Computed values

Task: estimate the DFT-PBEsol result for S randomly substituted for Rh in cubic Rh (Fm-3m) (N_defects/N_sites = 12.0/100) (remark: many defects may have changed form on relaxing; not fully relaxed).
Answer: typical spacing from one sulfur atom to the closest other sulfur atom 3.23 angstrom, typical nearest-neighbor distance from S to Rh 2.29 angstrom and typical spacing from one rhodium atom to the closest other rhodium atom 2.63 angstrom